DFT results

[r²SCAN] amorphous InGaZnO4 of low density (4.75 g/cm³), metal atom (of those within 4 Å) whose 1s level changes most at an O vacancy (charge +2) (remark: such values missed their lab check; a learned potential made the glass; some sites include a lasting rearrangement of the glass): max abs(C_Q) of ⁷¹Ga for 8 sites with Ga as that atom = 60.1 MHz, 1σ scatter in the magnitude of C_Q(⁷¹Ga) over 8 sites occupied by Ga = 19.8 MHz